Computed values

MgCd4ZnSe6 [Cm], neutral v_Cd (site 4 of 4), 36-atom supercell, referenced to the pure elements by r2SCAN → formation energy 3.81 eV
WMoSe2Te2 [P3m1], neutral Mo_Te (next to 3 W), 24-atom supercell, referenced to the pure elements by rev-vdW-DF2 → formation energy 4.08 eV
In2AlP2Sb [P-3m1], neutral v_Al, 24-atom supercell, referenced to the pure elements by r2SCAN → formation energy 1.92 eV
K2TaNbO6 [P4/mmm], neutral v_Ta, 40-atom supercell, referenced to the pure elements by PBEsol → formation energy 18.09 eV
Ti3Co3GeSi2 [P31m], neutral Ti vacancy, 27-atom cell, from the pure elements by PBEsol → formation energy 3.18 eV
NbWMo2S8 [P3m1], neutral S vacancy (site 4 of 8), 36-atom cell, from the pure elements by MACE-MPA-0 (machine-learned potential) (remark: doubtful: it includes the strain energy of another functional's geometry) → formation energy 1.71 eV
Ti2NbCN2 [P3m1], neutral Ti vacancy (next to 6 N), 24-atom cell, from the pure elements by WC (remark: doubtful: it includes the strain energy of another functional's geometry) → formation energy 3.95 eV
NbW3Se8 [Pmm2], neutral Se_W (site 1 of 3), 24-atom supercell, referenced to the pure elements by PBE+D3(BJ) → formation energy 4.43 eV
CaF2 (calcium fluoride) [Fm-3m], neutral Li_i, supercell size: 24 atoms, chemical potential limit: F-rich by PBE → formation energy 2.81 eV
InAl2N2P [P3m1], neutral v_N (next to 3 Al and 1 In), 24-atom supercell, referenced to the pure elements by PET-MAD-S 1.6 (machine-learned potential) → formation energy 3.23 eV
Al4Hf3C6 [R-3m], neutral v_Hf (site 2 of 2), 52-atom supercell, referenced to the pure elements by r2SCAN (remark: doubtful: it includes the strain energy of another functional's geometry) → formation energy 9.89 eV
MgBe4Au3 [R3], neutral Mg-on-Au antisite, 32-atom cell, from the pure elements by r2SCAN (remark: doubtful: it includes the strain energy of another functional's geometry) → formation energy 0.82 eV